Simulation summary

Calculations on Rb5NdO4 (Pmmn, orthorhombic) with r2SCAN+rVV10 yield an electron effective mass of 0.47 m_0.
With r²SCAN, we obtain for KAl(SO4)2 (C2/m) an electron effective mass of 0.55 m_0.
With r2SCAN+U, we obtain for Cr2W3O12 (R-3, rhombohedral) an electron effective mass of 18.00 m_0.
With r2SCAN+rVV10, we obtain for BaBe2SnCl8 (R-3) an electron effective mass of 1.80 m_0.
With r2SCAN+rVV10, we obtain for C7H7ClCuN (P21/c, monoclinic) an electron effective mass of 9.80 m_0.
Calculations on ZrSe2 (I4/m, tetragonal) with r2SCAN+rVV10 yield an electron effective mass of 0.71 m_0.
Calculations on LiNpBr6 (R-3, rhombohedral) with r2SCAN+rVV10 yield an electron effective mass of 9.20 m_0.
Calculations on CaMn2F10 (C2, monoclinic) with r2SCAN+U yield an electron effective mass of 1.70 m_0.
With r2SCAN+rVV10, we obtain for Rb3Hg2Br7 (Cmmm, orthorhombic) an electron effective mass of 0.29 m_0.
Calculations on P2SeO7 (Pa-3) with r²SCAN yield an electron effective mass of 1.50 m_0.
Calculations on K2PdCl4F2 (I4/mmm) with r²SCAN yield an electron effective mass of 0.92 m_0.
With r2SCAN+rVV10, we obtain for C11H11FN2O (P21, monoclinic) an electron effective mass of 3.80 m_0.
Calculations on Ca5P3H (P63/mcm, hexagonal) with r²SCAN yield an electron effective mass of 1.20 m_0.
With r2SCAN+rVV10, we obtain for Ag8GeTe6 (Pmn21) an electron effective mass of 0.34 m_0.
Calculations on MgO (P3m1, trigonal) with r²SCAN yield an electron effective mass of 0.37 m_0.
With r2SCAN+rVV10, we obtain for C13H9IN2O2 (P-1, triclinic) an electron effective mass of 13.00 m_0.
Calculations on Sr3Ce2HfAs6 (C2/m, monoclinic) with r2SCAN+rVV10 yield an electron effective mass of 28.00 m_0.
With r2SCAN+rVV10, we obtain for C8H4N2S2 (P21/c, monoclinic) an electron effective mass of 8.10 m_0.
Calculations on C7H4N2O2S2 (P21/c, monoclinic) with r2SCAN+rVV10 yield an electron effective mass of 14.00 m_0.
With HSE06, we obtain for Mg9Si5 (P63/m) an electron effective mass of 0.22 m_0.
Calculations on Mn5V4O12 (C2/c, monoclinic) with r2SCAN+U yield an electron effective mass of 7.90 m_0.
With r2SCAN+rVV10, we obtain for NH4I3 (Pnma, orthorhombic) an electron effective mass of 1.70 m_0.
With r²SCAN, we obtain for Li8P2S (Immm, orthorhombic) an electron effective mass of 0.47 m_0.
Calculations on KAuNpS3 (Cmcm, orthorhombic) with r2SCAN+rVV10 yield an electron effective mass of 4.60 m_0.
With r²SCAN, we obtain for LiPr2AgO2Se2 (P-4m2, tetragonal) an electron effective mass of 0.33 m_0.
Calculations on C14H18O12S2Zn (P-1, triclinic) with r2SCAN+rVV10 yield an electron effective mass of 4.30 m_0.
With r2SCAN+U, we obtain for CsFeMo2O8 (P-3, trigonal) an electron effective mass of 4.20 m_0.
Calculations on Li2IrCl6 (Pnnm, orthorhombic) with r²SCAN yield an electron effective mass of 1.90 m_0.
Calculations on K2SmTbO4 (P2/m, monoclinic) with r²SCAN yield an electron effective mass of 0.72 m_0.
With r2SCAN+U+rVV10, we obtain for Cs4KCr3Cl12 (I4/mmm, tetragonal) an electron effective mass of 0.79 m_0.
With r²SCAN, we obtain for Li2Sn2S3 (C2/m, monoclinic) an electron effective mass of 0.32 m_0.
Calculations on Na6Sn2S7 (C2/c) with r²SCAN yield an electron effective mass of 0.40 m_0.